We ran r2SCAN+rVV10 on monoclinic ZrSiSe4 (P2/m) and found that its average volume per atom is 25.8 Å^3/atom.

When monoclinic IrNdPbNaO6 (P21) is calculated with r2SCAN meta-GGA, the average volume per atom is 13.3 Å^3/atom.